Simulation summary

| formula | symmetry | system | method | result |
|---|---|---|---|---|
| K2AgF4 (potassium tetrafluoroargentate(II)) | Cmce, orthorhombic | - | r²SCAN+DMFT at 600 K | fraction of states at the poorer edge of the gap from a single magnetic species in dynamical mean-field theory 63 % |
| LaMo2O6 | P2_1, monoclinic | - | r²SCAN+DMFT at 600 K | fraction of states at the poorer edge of the gap from a single magnetic species in dynamical mean-field theory 40 % |
| Ca2TaMoO6 | P21/c | double counting: following, bands: r2scan, kelvin: 600 | r²SCAN+DMFT at 600 K | fraction of states at the poorer edge of the gap from a single magnetic species in dynamical mean-field theory 64 % |
| Ba2AlCr2F11 | P32 | - | r²SCAN+DMFT at 600 K | fraction of states at the poorer edge of the gap from a single magnetic species in dynamical mean-field theory 92 %; mean persistent Cr moment (DMFT) 3.93 μB |